DFT results

amorphous-phase InGaZnO4, O atom (bonded to 1 In, 2 Ga and 1 Zn; 3.85 Å from the defect) at an O vacancy holding one H (charge +1; as H on metal; the missing O was bonded to 1 In, 1 Ga and 2 Zn; nearest metals Zn at 2.1 Å, Ga at 2.1 Å, In at 2.1 Å, Zn at 2.3 Å and Zn at 3.3 Å) by r2SCAN (remark: not checked against measurements; a learned potential made the glass; without the cell's charged background, about 0.2 eV higher per unit of positive charge; with the core hole its sign may differ) -> initial-state O 1s binding-energy shift (relative to its element's mean in the defect-free film) 0.84 eV, initial-state O 1s binding-energy shift (relative to the same atom without the defect) 0.18 eV